DFT results

We ran HSE06 on Sn substituting for Zn (Sn_Zn) in zincite (ZnO) (charge +1, spin 1/2, about C3v symmetry, nucleus: Zn with 4 O at 1.95 to 2.04 Å, 3.31 Å from the atom with the most spin, mean of 3 alike) (remark: probably depends on the cell's size; the isotropic part lacks core polarization) and found that its a_iso(⁶⁷Zn) is 16.7 MHz and its axial hyperfine parameter b(⁶⁷Zn) (where A∥ = a + 2b) is 0.27 MHz.

When the Li-N pair (Li_Zn–N_O) in ZnGaInO4 in P2/m (Ga and Zn ordered in rows, charge +3, spin 1/2, on the O site with 2 Ga and 2 Zn at a mean 1.99 Å, about C1 symmetry, nucleus: Zn with 4 O at 1.93 to 2.16 Å, 3.01 Å from the atom with the most spin) is calculated with r2SCAN on HSE06 geometries (remark: the isotropic part lacks core polarization), the a_iso(⁶⁷Zn) is -1.02 MHz and the axial hyperfine parameter b(⁶⁷Zn) (where A∥ = a + 2b) is 0.30 MHz.

We ran HSE06 on Zn on Si's site next to interstitial Cu in diamond cubic Si in Fd-3m (charge 0, spin 1/2, about Cs symmetry, nucleus: Zn with 4 Si at 2.27 to 2.55 Å and 1 Cu at 2.32 Å, part of the defect, 2.55 Å from the atom with the most spin) (remark: the isotropic part lacks core polarization) and found that its a_iso(⁶⁷Zn) is -6.76 MHz and its axial hyperfine parameter b(⁶⁷Zn) (where A∥ = a + 2b) is 7.35 MHz.